Computed values

[DFT-r2SCAN] rhombohedral Al4NiRh2 in R-3m, no. 166: a-axis lattice constant = 4.139 Å, unit-cell parameter c = 20.03 Å, mass per unit volume = 6.244 g/cm³, mean NN distance = 2.497 Å, minimum nearest-neighbour distance = 2.459 Å
[SG4] monoclinic Cu5Se2O in P21/m, no. 11, S substitutional on Se (SSe), 1 out of 8: density of states within about 0.4 eV of the Fermi energy = 0.382 states/eV per atom
[HISS] (101)-oriented tetragonal Ni2SrGe2 surface in I4/mmm, no. 139, film thickness 7.6 Å (remark: doubtful: it includes the strain energy of another functional's geometry): surface energy γ = 0.96 J/m²
[DFT-PBEsol] hexagonal InNb4C2P in P-6m2, no. 187: bulk modulus K = 194 GPa
[r2SCAN+rVV10] trigonal Y2GeCl2 in P-3m1, no. 164: formation energy per atom = -1.98 eV per atom
[r2SCAN+rVV10] SiBiTe3 in P-31m (remark: doubtful: it includes the strain energy of another functional's geometry): formation energy per atom = -0.22 eV per atom
[HISS] monoclinic AlNi2P in P21/c, no. 14: density of states within about 0.4 eV of the Fermi energy = 0.207 states/eV per atom
[rMGGAC] cubic beryllium oxide (BeO) in F-43m, no. 216, (110) face, film thickness 10.8 Å: ionization potential = 7.67 eV
[DFT-PBEsol] Rb2MgCrH6 in P-3m1: C44 = 5.42 GPa, highest phonon frequency at q = 0 for the cell used in the calculation = 1431 cm⁻¹, Poisson's ratio (Voigt–Reuss–Hill average) = 0.251, polycrystalline longitudinal elastic wave velocity vl = 3.607 km/s, aggregate shear-wave velocity VS = 2.080 km/s, Debye temperature (elastic) = 275.0 K
[DFT (LDA)] monoclinic SnCdK2S4 in C2, no. 5, neutral K self-interstitial (K_i), supercell of 32 atoms (remark: doubtful: the moment doesn't fit the electron count, so bands are partly filled on this k-mesh): net μ_spin per cell = 0.749 Bohr magnetons, maximum site-projected spin moment = 0.196 Bohr magnetons
[DFT-r2SCAN] monoclinic Sn5Ag6 in C2/m, no. 12, neutral Ag-site vacancy (VAg) (12-fold site), Ag-rich case, periodic cell with 33 atoms: formation enthalpy = 0.53 eV
[N12] (100)-oriented monoclinic Al11Cu surface in C2/m, no. 12, film thickness 7.2 Å: workfunction = 3.74 eV
[DFT-r2SCAN] orthorhombic CrCu2SiSe4 in Fmm2, no. 42: total magnetic moment per atom = 0.50 Bohr magnetons per atom
[r2SCAN+SOC] (110)-oriented cubic InCu2Mg surface in Fm-3m, no. 225, film thickness 11.1 Å: workfunction = 4.22 eV
[DFT-PBEsol] (11-20)-oriented rhombohedral Zn2HgMgS4 surface in R3m, no. 160, film thickness 3.9 Å: electron affinity (EA) = 3.63 eV
[DFT-r2SCAN] tetragonal PtTi10Sb5 in I422, no. 97, neutral Ti-on-Sb antisite defect (TiSb) (next to 10 Ti), supercell of 32 atoms: mean outward relaxation of the nearest neighbours around the defect = -0.084 Å, largest displacement of a host atom = 0.224 Å